DFT results

We ran HSE on Pt4Ag2Se5S [Cm] and found that its formation enthalpy is -0.44 eV atom⁻¹.
We ran BEEF-vdW on Al substituting for Co in Mg2RuCoSb2 [C2/c] (1 in 4) (remark: doubtful: it includes the strain energy of another functional's geometry) and found that its substitutional energy is 0.37 eV.
We ran r²SCAN+SOC on Cu on the Au site (Cu_Au) in orthorhombic AuLaSi3Y [Fmmm, #69] (on 1 of 4 sublattice sites) and found that its electronic density of states near the Fermi level (within about 0.4 eV) is 0.333 states/eV per atom.
We ran GGA-PBEsol on Sr4Sn2PO7 [Cmm2] (far pair) (remark: doubtful: the moment doesn't fit the electron count, so bands are partly filled on this k-mesh) and found that its net spin magnetization integrated over the cell is 0.748 Bohr magnetons and its maximum spin magnetic moment on a single atom is 0.163 Bohr magnetons.
When the (010) surface of Y4CoPd [C2/c] (13.1 Å film) is calculated with GGA-PBEsol, the electronic density of states near the Fermi level (within about 0.2 eV) is 1.236 states/eV per atom.
We ran GGA-PBEsol on Pt on the Ag site (Pt_Ag) (4-fold site) in monoclinic Ag2S3Si [P21/c, #14] (6.25% Pt doping) and found that its net spin magnetization integrated over the cell is 1 Bohr magnetons and its maximum spin magnetic moment on a single atom is 0.321 Bohr magnetons.
We ran GGA-PBEsol on Mg substituting for Ni in L12 Ni3Fe [Pm-3m] (1 in 24) and found that its electronic density of states near the Fermi level (within about 0.4 eV) is 0.871 states/eV per atom, its spin polarization ratio near the Fermi energy is -60.28 % and its maximum spin magnetic moment on a single atom is 2.885 Bohr magnetons.
We ran optB88-vdW on BaCaBiBr [R-3m] and found that its orientationally averaged effective hole mass (harmonic average) is 1.265 m0.
We ran r²SCAN+rVV10 on a neutral Ne interstitial (Ne_i) in cubic BiK4O12Ta3 [Im-3m, #229] (supercell size: 40 atoms, reference: pure elements) and found that its defect formation enthalpy ΔH_f is 3.05 eV.
We ran OFR2 on tetragonal N4Sc4Ti [I4/m, #87] (remark: doubtful: it includes the strain energy of another functional's geometry) and found that its formation enthalpy is -1.90 eV atom⁻¹.
When the orthorhombic InSbSe3 (100) surface [Pnma, #62] (d_slab = 10.1 Å) is calculated with PBEsol+D3(BJ), the ionization potential is 5.62 eV.
We ran HSE on Sb substituting for Zn in Zn2HfO4 [C2/m] (1 in 10) and found that its computed maximum gap around the Fermi energy is 1.942 eV, its computed E_LUMO − E_HOMO is 1.653 eV, its net spin magnetization integrated over the cell is 1 Bohr magnetons and its maximum spin magnetic moment on a single atom is 0.152 Bohr magnetons.
We ran r²SCAN+rVV10 on neutral antisite In on the As sublattice (In_As) (site 1 of 4) in orthorhombic As8GaIn7 [Cmm2, #35] (32 atoms/cell) and found that its computed E_LUMO − E_HOMO is 0.000 eV.
When a neutral Cd monovacancy (V_Cd) in a sheet of Br6CdMn2 (supercell size: 36 atoms, reference: pure elements) is calculated with MACE-MPA-0 (machine-learned potential), the defect formation enthalpy ΔH_f is 1.66 eV.
When P on the Se site (P_Se) (next to 1 Pb and 5 Sn) in orthorhombic PbSe4Sn3 [Cmmm, #65] (on 1 of 16 sublattice sites) is calculated with r²SCAN+rVV10 (remark: doubtful: it includes the strain energy of another functional's geometry), the substitutional energy is 1.12 eV.
When a neutral W monovacancy (V_W) in tetragonal Pd6WZn [P4/mmm, #123] (supercell size: 32 atoms, reference: pure elements) is calculated with GGA-PBEsol, the defect formation enthalpy ΔH_f is 1.43 eV.
When cubic PbS2 (lead disulfide) [Pa-3, #205] is calculated with r²SCAN, the formation enthalpy is -0.41 eV atom⁻¹.
When Pb on the Si site (Pb_Si) in tetragonal Ta2Si (ditantalum silicide) [I4/mcm, #140] (on 1 of 8 sublattice sites) is calculated with r²SCAN, the substitutional energy is 4.70 eV.
When the hexagonal Mn2Te3 (10-11) surface [P63/mcm, #193] (d_slab = 4.0 Å) is calculated with PBEsol+DMFT, the highest long-lived on-site d-electron moment in the paramagnetic (PM) phase is 3.489 Bohr magnetons and the instantaneous d-shell moment (maximum over sites) is 3.666 Bohr magnetons.
When orthorhombic Cu2La2O5 [Pbam, #55] is calculated with PBEsol+DMFT, the computed band gap E_g is 1.09 eV.
We ran HSEsol on tetragonal Cu2LaZn4 [I4/mmm, #139] and found that its electronic density of states near the Fermi level (within about 0.2 eV) is 0.247 states/eV per atom.
When half-Heusler BiPtYb is calculated with GGA-PBEsol, the electronic density of states near the Fermi level (within about 0.4 eV) is 5.601 states/eV per atom.
We ran LDA on the orthorhombic AuY2 (010) surface [Pnma, #62] (d_slab = 14.7 Å) and found that its electronic density of states near the Fermi level (within about 0.2 eV) is 1.077 states/eV per atom.
When orthorhombic Al3Au2NiSc2Zr [Amm2, #38] is calculated with PET-OMat-S (machine-learned potential), the formation enthalpy is -0.72 eV atom⁻¹.